First-principles data

## ScRu3C in Pm-3m, r2SCAN structure
HSE06 + Boltzmann transport with a constant relaxation time results
remark: the same calculation in r2SCAN missed its lab check on Hall coefficients for a constant mean free path
ordinary weak-field Hall coefficient at 295 K (negative if electron-like): 2.36 ×10⁻¹⁰ m³/C

## a-Ga-Zn-O (cation ratio Ga:Zn = 1:5), O atom (neighbours Zn at 1.90 Å (which has 4 O), Zn at 1.91 Å (4 O), Zn at 1.93 Å (4 O); 2.64 Å from the defect) at interstitial H (charge -1; as H on metal; nearest metals Zn at 1.6 Å, Zn at 1.7 Å, Zn at 2.2 Å, Zn at 2.8 Å and Zn at 3.2 Å)
HSE06 on r2SCAN geometries results
remark: such values missed their lab check; a learned potential made the glass; usually not the lowest form at this charge; includes a lasting rearrangement of the glass
quadrupole coupling C_Q of ¹⁷O: 4.92 MHz
field-gradient asymmetry η: 0.49

## bare W(110) slab, reaction [C2H3O2]* + MoF6 → F* + [C2H3O2]MoF5* at a full inhibitor layer of acetic acid (bound by AcOH → C2H3O2* + ½ H2; 7.4 per nm²), surface cell area 1.48 nm²
r2SCAN+rVV10 results
reacting Mo-O distance at the transition state: 2.20 Å
reacting Mo-F distance at the transition state: 2.03 Å
reacting F-W distance at the transition state: 2.85 Å
reacting O-W distance at the transition state: 4.55 Å

## gaseous SnI⁺, singlet, cation of: tin monoiodide
ωB97X-D3(BJ) results
Sn-I distance: 2.548 Å

## I in place of one Mo atom 0.1 Å below the Mo/Si-terminated tetragonal MoSi2(110) surface, I relaxes off the site
rev-vdW-DF2 results
remark: metastable, as the impurity lies lower away from the site
height of I above the clean surface's top atoms: 1.92 Å
displacement of I from the lattice site: 2.02 Å
distance from I to the nearest Si: 3.25 Å
Bader charge of I: -0.38 e
largest displacement of a host atom: 0.10 Å

## C in Fd-3m, I on C's site, charge +1, no free-carrier scattering, 1e20 defects/cm³
r2SCAN + T-matrix and Boltzmann transport results
remark: this method missed its lab check on dopants that give free carriers
mean phonon-defect scattering rate from the force-constant change alone (4 THz): 2.1 ns⁻¹
mean phonon-defect scattering rate from the force-constant change alone (6 THz): 14 ns⁻¹
mean phonon-defect scattering rate from the force-constant change alone (8 THz): 76 ns⁻¹
mean phonon-defect scattering rate from the force-constant change alone (12 THz): 270 ns⁻¹
mean phonon-defect scattering rate from the force-constant change alone (16 THz): 160 ns⁻¹
mean phonon-defect scattering rate from the force-constant change alone (24 THz): 150 ns⁻¹

## diamond cubic silicon in Fd-3m, Ta<sub>i</sub> defect, charge +2, spin 3/2, about Td symmetry, nucleus: Si with 4 Si at 2.35 to 2.44 Å and 1 Ta at 2.79 Å, 2.79 Å from the atom with the most spin, mean of 6 alike
DD-PBE0 on HSE06 geometries results
remark: sensitive to the k-mesh
net spin on the atom (in its Voronoi cell): 0.132 electrons

## hexagonal LuNiAl in P-62m, at the r2SCAN equilibrium geometry
HSE06 + Boltzmann transport with a constant relaxation time results
remark: the same calculation in r2SCAN missed its lab check on Hall coefficients for a constant mean free path; a component's sign depends on the scattering that is assumed; so anisotropic that a polycrystal's value can lie far from the mean
ordinary weak-field Hall coefficient at 295 K (negative if electron-like) (field along a): 2.08 ×10⁻¹⁰ m³/C
ordinary weak-field Hall coefficient at 295 K (negative if electron-like) (field along c): 1.09 ×10⁻¹⁰ m³/C
ordinary weak-field Hall coefficient at 295 K (negative if electron-like) (averaged over directions): 1.75 ×10⁻¹⁰ m³/C

## bare, unpassivated (100) TiN, N atom (in C9H24HfN3; bonded to 2 C and Hf) of the adsorbed product of the step Hf(NEtMe)4 → Hf(NEtMe)3* + NEtMe*, adsorption density 0.86 nm⁻²
r2SCAN ΔSCF on r2SCAN+rVV10 geometries results
remark: not checked against measurements; the product may have lower forms; the hole is probably overscreened in this small cell
core-level N 1s binding-energy shift (relative to N bonded to 2 C and Hf in gaseous Hf(NEtMe)4, after adding the adsorbate-free surface's work function): -0.95 eV
final-state (screening) part of the N 1s shift (relative to N bonded to 2 C and Hf in gaseous Hf(NEtMe)4, after adding the adsorbate-free surface's work function): -1.75 eV

## CH<sub>3</sub>CCH on Al-terminated RuAl(100)
r2SCAN+rVV10//rev-vdW-DF2 results
remark: the same calculation in rev-vdW-DF2 missed its lab check; the program warned about an electronic state
adsorption energy (negative if bound): -1.53 eV
formation energy (against CH4(g) and H2(g)): 3.78 eV

## HCN(ads) on RhAl(110) with Al/Rh termination
rev-vdW-DF2 results
remark: this method missed its lab check
adsorption energy (negative if bound): -1.32 eV
formation energy (against CH4(g), NH3(g) and H2(g)): 1.89 eV

## β-Si3N4(0001) with 6.0 NH2 and 6.0 NH per nm², band of the scissor of NH2 bonded to Si (one mode per cell) at the reacting site after the step N-HfCl3* + NH3 → N-HfCl2(NH2)* + HCl (earlier: HfCl4 binds at N-H and loses Cl as HCl), 1.5 nm² cell
rev-vdW-DF2 results
remark: such values missed their lab check in r2SCAN+rVV10; the product may have lower forms
harmonic wavenumber: 1553 cm-1

## MgAg2Cd in Fm-3m
r2SCAN meta-GGA results
remark: not checked against measurements
share of the projected density of states at the Fermi level (Mg s orbitals): 9 %
share of the projected density of states at the Fermi level (Mg p orbitals): 11 %
share of the projected density of states at the Fermi level (Ag s orbitals): 20 %
share of the projected density of states at the Fermi level (Ag p orbitals): 28 %
share of the projected density of states at the Fermi level (Ag d orbitals): 7 %
share of the projected density of states at the Fermi level (Cd s orbitals): 9 %

## N adatom on clean Pt(111), 0.94/nm² coverage
vdW-DF2 results
shortest bond from adsorbate N to surface Pt: 1.96 Å

## 1st TS for Ge-Sn cleavage with OH⁻(aq) as the etching species and the GeH<sub>2</sub>(OH)-SnH<sub>3</sub> cluster standing in for GeSn, 3 further explicit waters, etchant at 1 mol/L, direct path with no adduct; at this point: Ge-O forms, Ge-Sn breaks and H transfer
B3LYP-D4/C-PCM results
Ge-Sn distance (bond to the leaving group): 2.687 Å
magnitude of the imaginary frequency: 154 cm-1
Ge-O distance (forming bond): 2.457 Å
angle between the forming bond and the bond to the leaving group: 178 degrees

## isolated neutral K–Te atom pair, lowest electronic state found, classical scattering, repulsive part of the potential, vs. center-of-mass energy
scalar-relativistic Hartree-Fock results
remark: not checked against measurements
momentum-transfer cross section (at 100 eV): 5.04 Å²
momentum-transfer cross section (at 300 eV): 2.93 Å²
momentum-transfer cross section (at 1000 eV): 1.45 Å²
momentum-transfer cross section (at 3000 eV): 0.709 Å²